Simulation summary

LC-ωPBE-D3(BJ)/SMD//B3LYP-D4 predicts that the wet-etch step in which HF in water breaks the Zr-O bond of the ZrO2 cluster model ZrF3-OZr(OH)3 (pathway with the entering group first bound to the metal, at 1 M etchant with 3 more explicit waters) (remark: this method missed its lab check; includes the metal's uptake of water; the metal may hold too few waters; forms with a further bridge, which can be much lower, were left out) has a G(reactant complex) − G(separated reactants) at 25 °C of -84.7 kJ mol⁻¹, a free energy of TS1 (Zr–F formation with H transfer) relative to the isolated reactants at 25 °C of -58.6 kJ mol⁻¹, a free energy at 25 °C of the intermediate with the bond unbroken and a new non-aqua ligand on the metal centre, relative to the isolated reactants of -142.9 kJ mol⁻¹, a relative free energy of TS2 at 25 °C (Zr-O cleavage, separated reactants taken as zero) of -86.3 kJ mol⁻¹ and a Gibbs free energy of the product complex relative to the separated reactants at 25 °C of -95.4 kJ mol⁻¹.
HSE06 ΔSCF on r2SCAN+rVV10 geometries gives a Cl atom (in a molecule with no bond to the surface; bonded to 2 F) of intact adsorbed ClF3 on clean amorphous InGaZnO4 (0.86 nm⁻² coverage) (remark: not checked against measurements; one small patch, and a learned potential made the glass; partly dissociated, with a bond stretched by over 18%; at best metastable, as a reacted form is lower; less sure, as electrons probably drifted into a level that the hole pulls down; a charge-transfer final state, so the main line may lie higher) a Cl 2p3/2 core-level shift with respect to Cl bound to 3 F atoms in gaseous ClF3 of -2.88 eV.
PBE0-D3(BJ)//ωB97X-D3(BJ) gives the gas-phase dissociative ionization e⁻ + CuCp(C2Me2) → Cu(C2Me2)⁺ + Cp + 2 e⁻ (C2Me2: 2-butyne) (remark: not checked against measurements) a 0 K thermochemical limit for the reaction of 9.16 eV.
scalar-relativistic CCSD(T) predicts that the Zr–Ag pair (neutral atoms, isolated) (pair energy minus the sum of the isolated-atom energies, lowest state found) (remark: not checked against measurements) has an interatomic potential at 0.9 Å of 330.1 eV, an interatomic potential at 1 Å of 202.6 eV, an interatomic potential at 1.1 Å of 127.6 eV, an interatomic potential at 1.2 Å of 81.89 eV, an interatomic potential at 1.3 Å of 53.10 eV and an interatomic potential at 1.4 Å of 34.66 eV.
r2SCAN+rVV10 predicts that a Cl atom (bonded to Mo) of intact adsorbed MoO2Cl2 on bare anatase TiO2(101) (coverage 0.86 per nm²) (remark: partly dissociated, with a bond stretched by over 18%) has a Cl-Mo bond distance of 2.26 Å and a height z (z = 0 at the top heavy atom of the adsorbate-free surface) of 3.1 Å.
r²SCAN predicts that Cu replacing W at the peak of the γ-surface path for a 1/2[1-11] displacement on (110) in tungsten (W) [Im-3m] (remark: not checked against measurements; the reference site may not be converged) has a segregation energy at the site closest to the fault plane (negative = bound) of -0.921 eV and a Δγ per 1% of sites (dilute random solution estimate) of -47.5 mJ/m².
PBE0-D3(BJ)//ωB97X-D3(BJ) gives SiCl4 + Si2H6 → SiH3SiCl3 + SiH3Cl (silylation, gas phase) (remark: not checked against measurements) a ΔH of reaction at 298 K of -2.3 kJ mol⁻¹.
PBEsol gives argon replacing aluminum in copper dialuminide (CuAl2) [I4/mcm] (remark: not checked against measurements) a relative formation energy of Ar (most stable site = 0) under extreme Cu-rich conditions, at which a native defect forms at no energy cost of 0.00 eV, a relative formation energy of Ar (most stable site = 0) under extreme Al-rich conditions, at which a native defect forms at no energy cost of 0.00 eV and a formation energy relative to the most stable Ar site, at the midpoint of the chemical potential range of 0.00 eV.